Calculated properties

## BH3 adsorbed on the α-cristobalite SiO2 (101) surface (4.9 single silanols nm⁻²), undissociated, 0.61 molecules/nm²
ωB97M-V//r2SCAN+rVV10 results
remark: the same calculation in r2SCAN+rVV10 missed its lab check; counts from the monomer, though the vapour can be largely dimers
adsorption energy, defined as E(adsorbate/surface) − E(surface) − E(free adsorbate): -0.84 eV

## WO2Cl2 adsorbed on the hydroxylated (0001) surface of α-Al2O3, with 15.3 bridging OH groups per nm², undissociated, 0.73 molecules/nm²
ωB97M-V//r2SCAN+rVV10 results
remark: not checked against measurements; a bond of the surface opens
adsorption energy, defined as E(adsorbate/surface) − E(surface) − E(free adsorbate): -1.21 eV

## H2S on the Si(100)-(2×1):Cl surface, one Cl on every dimer atom, undissociated, 0.85 molecules/nm²
HSE06-D3//r2SCAN+rVV10 results
remark: not checked against measurements
adsorption energy, defined as E(adsorbate/surface) − E(surface) − E(free adsorbate): -0.18 eV

## atomic F adsorbed on Ru(0001) precovered with 13.8 Zn per nm², 1.02 nm² cell
r2SCAN+rVV10//rev-vdW-DF2 results
remark: the same calculation in rev-vdW-DF2 missed its lab check on clean surfaces; the surface itself rearranges
energy of adsorption (negative = exothermic): -4.61 eV
adsorption energy penalty vs. the clean surface (positive = weaker binding): -0.39 eV

## SiCl2 adsorbed on Si-precovered Mo(110) with 14.3 Si atoms per nm², surface cell area 1.12 nm²
optB88-vdW//rev-vdW-DF2 results
remark: the same calculation in rev-vdW-DF2 missed its lab check on clean surfaces; the surface itself rearranges; the layer rearranges into a higher form than its reference, and a lower one may exist
energy of adsorption (negative = exothermic): -1.93 eV
adsorption energy penalty vs. the clean surface (positive = weaker binding): 1.05 eV

## SiH2 on fluorinated monoclinic HfO2(-111) with 18.3 F/nm², undissociated, 0.76 molecules/nm²
rev-vdW-DF2//r2SCAN+rVV10 results
remark: not checked against measurements; the surface is metastable, as it has a lower form; a bond of the surface opens
adsorption energy, defined as E(adsorbate/surface) − E(surface) − E(free adsorbate): -1.18 eV